Within r²SCAN+U, VSb(PO4)2 in No. 11 (at T = 600 K) is found to have a lattice thermal conductivity of 1.9 W/(m K), an isotopically pure lattice thermal conductivity of 1.9 W/(m K), a lattice thermal conductivity in 100 nm grains of 1.6 W/(m K), a lattice thermal diffusivity of 0.67 mm²/s, an isochoric heat capacity of 2.77 MJ/(m³ K) and a heat capacity weighted anharmonic linewidth percent of frequency of 4.6.
Within r²SCAN+U, GaVO3 in Cmcm (at 600 K) is found to have a lattice thermal conductivity of 9.1 W/(m K), an isotopically pure lattice thermal conductivity of 9.2 W/(m K), a lattice thermal conductivity in 100 nm grains of 7.0 W/(m K), a lattice thermal diffusivity of 2.4 mm²/s, an isochoric heat capacity of 3.75 MJ/(m³ K) and a heat capacity weighted anharmonic linewidth percent of frequency of 2.6.